Calculated properties

Formula  Symmetry  System  Theory  Remark  Energy of formation [eV]
ordered InAs0.2Sb0.8  Cm  neutral Sb vacancy (V_Sb) (site 2 of 2), 30 atoms per supercell, pure elements as reference  DFT-LDA  doubtful: it includes the strain energy of another functional's geometry  2.72
As8Au3Ni  R-3  neutral As vacancy (V_As) (next to 1 As, 2 Au and 1 Ni), 24 atoms per supercell, pure elements as reference  optB88-vdW  doubtful: it includes the strain energy of another functional's geometry  1.09
ordered HfS1.6Se0.4  P3m1  neutral S vacancy (V_S) (site 2 of 8), 45 atoms per supercell, pure elements as reference  r²SCAN+D3(BJ)-ATM  -  4.52
Au3Ge4La2Mn  P-4m2  neutral Ge vacancy (V_Ge) (site 3 of 3), 30 atoms per supercell, pure elements as reference  GGA-PBEsol  -  1.82
Pd5AuAs  P4/mmm  neutral Pd vacancy (11-fold site), 28-atom cell, from the pure elements  HSE  doubtful: it includes the strain energy of another functional's geometry  1.36
Ge2La2Sn  P4/mbm  neutral La antisite on the Sn site (La_Sn), 30 atoms per supercell, pure elements as reference  PET-MAD-S 1.6 (machine-learned potential)  -  0.11
ordered ZrPdCuGa0.5Al0.5  P-4m2  neutral Pd antisite on the Cu site (Pd_Cu), 32 atoms per supercell, pure elements as reference  r²SCAN+D3(BJ)  -  -0.71
Ta2W2SSe7  Pm  neutral Se vacancy (site 7 of 7), 24-atom cell, from the pure elements  vdW-DF-cx  doubtful: it includes the strain energy of another functional's geometry  3.51
Ga6PAs2Sb3  P3m1  neutral Sb-on-P antisite, 48-atom cell, from the pure elements  OFR2  doubtful: it includes the strain energy of another functional's geometry  0.28
NbTa2W4  Cm  neutral W antisite on the Ta site (W_Ta) (14-fold site), 28 atoms per supercell, pure elements as reference  r²SCAN  -  -0.17
ordered CoGe0.5Si0.5  R3  neutral Co vacancy (V_Co) (site 3 of 4), 32 atoms per supercell, pure elements as reference  SCAN+rVV10  doubtful: it includes the strain energy of another functional's geometry  1.22
Ag3Ba5  Fmmm  neutral Ba interstitial (Ba_i), supercell of 32 atoms, under barium-rich conditions  MACE-MPA-0 (machine-learned potential)  -  1.75
H3LiO6Se2  P1  neutral H vacancy (V_H) (site 2 of 3), 72 atoms per supercell, pure elements as reference  r²SCAN  -  2.60
MoNb2TaW2  Amm2  neutral Mo vacancy (V_Mo), 24 atoms per supercell, pure elements as reference  HSE  doubtful: it includes the strain energy of another functional's geometry  4.10
BaO4Y2  Fd-3m  neutral Y interstitial (Y_i), 28 atoms per supercell, pure elements as reference  SevenNet-l3i5 (machine-learned potential)  doubtful: the cell, or its vacuum, may be too small for this result  3.11
ordered W0.25Mo0.75S2  P-6m2  neutral Mo vacancy (V_Mo) (site 2 of 2), 48 atoms per supercell, pure elements as reference  r²SCAN+rVV10  doubtful: it includes the strain energy of another functional's geometry  7.11
C3In2N3Zr8  P-3m1  neutral Zr vacancy (V_Zr) (next to 6 N), 48 atoms per supercell, pure elements as reference  r²SCAN+D3(BJ)  -  3.93
ordered MoS0.5Te1.5  P-6m2  neutral Mo vacancy (V_Mo) (site 2 of 3), 36 atoms per supercell, pure elements as reference  r²SCAN+rVV10  -  3.53
CdS  R3m  neutral H interstitial, 24-atom cell, S-rich  GGA-PBEsol  -  1.83
Ni3Zn  I4/mmm  neutral Zn vacancy (V_Zn), supercell of 32 atoms, under nickel-rich conditions  r²SCAN  -  1.87
La8P3Se5  R-3m  neutral Se vacancy (site 3 of 3), 32-atom cell, from the pure elements  GGA-PBEsol  -  4.58
PbCd5S6  Pm  neutral S interstitial, 24-atom cell, from the pure elements  DFT-LDA  doubtful: it includes the strain energy of another functional's geometry  1.45
As8Sc3Y5  R-3m  neutral As vacancy (V_As) (next to 3 Sc and 3 Y), 32 atoms per supercell, pure elements as reference  r²SCAN  -  3.60
YFeC  P42/mmc  neutral C vacancy, 24-atom cell, from the pure elements  GGA-PBEsol  -  1.69